Compound  Symmetry  Method  Result
RbSrTaO4  P2_1/m  r2SCAN  Ta–O nearest-neighbor distance 1.83 Å; Sr–O nearest-neighbor distance 2.46 Å; Rb–O nearest-neighbor distance 2.77 Å
CaSn2O4  Imma  r2SCAN  per-atom electron population of the occupied Sn(5s) states 1.1; occupied Sn 5s band center relative to the valence band maximum -5.64 eV; per-atom electron population of the occupied Sn(5p) states 1.0; occupied Sn 5p band center relative to the valence band maximum -4.34 eV; per-atom electron population of the occupied O(2p) states 5.1; occupied O 2p band center relative to the valence band maximum -3.64 eV